First-principles data

We ran HISS on a Sn dopant on a Sb site (site 3 of 3) in orthorhombic AgIr3La2Sb4 [C222] (1 in 12) and found that its DOS within ~0.4 eV of EF is 0.349 states/eV per atom.

We ran DFT (PBEsol) on orthorhombic Cu3Au5 [Cmmm] and found that its DOS within ~0.4 eV of EF is 0.287 states/eV per atom.

When neutral C on the Sn site in orthorhombic SnSi5CGe5 [Pmm2] (48-atom cell) is calculated with GFN1-xTB (tight binding), the DOS within ~0.4 eV of EF is 0.077 states/eV per atom.

We ran DFT (PBEsol) on a Cu dopant on a Co site in hexagonal Co3Rh3Mo2 [P-6m2] (1 in 9) and found that its DOS within ~0.4 eV of EF is 0.856 states/eV per atom, its spin polarization near EF is -2.13 %, its total spin magnetic moment of the cell is 3.374 μB and its maximum site-projected spin moment is 0.565 μB.

When a Sb dopant on a Nb site in tetragonal Nb2Ba3O7 [I4/mmm] (1 in 4) is calculated with DFT (PBEsol), the DOS within ~0.4 eV of EF is 0.269 states/eV per atom.

When PdTl6 [P4/mmm] is calculated with vdW-DF3-opt2, the DOS within ~0.4 eV of EF is 0.476 states/eV per atom.

We ran HSE03 on a Mo dopant on a Pd site (10-fold site) in orthorhombic Pd3S [Cmcm] (1 in 24) and found that its DOS within ~0.4 eV of EF is 0.374 states/eV per atom.

We ran hybrid DFT (HSE06) on an As dopant on a Si site (site 1 of 5) in monoclinic Ge8Si5C3 [Cm] (1 in 15) and found that its DOS within ~0.4 eV of EF is 0.112 states/eV per atom.

When a B dopant on a C site (site 2 of 2) in orthorhombic Ti4C3O [Cmmm] (1 in 12) is calculated with r2SCAN+SOC, the DOS within ~0.4 eV of EF is 0.305 states/eV per atom.

When an As dopant on a Si site (next to 4 Hf, 2 Si and 3 Zr) in orthorhombic ZrHfSi2 [Amm2] (1 in 12) is calculated with DFT (PBEsol), the DOS within ~0.4 eV of EF is 0.367 states/eV per atom.

When HfTiSSe3 [C2/m] is calculated with rev-vdW-DF2, the DOS within ~0.4 eV of EF is 0.238 states/eV per atom.

We ran hybrid DFT (HSE06) on a neutral C interstitial defect in tetragonal MoW3 [P4/mmm] (32-atom cell) and found that its DOS within ~0.4 eV of EF is 0.408 states/eV per atom.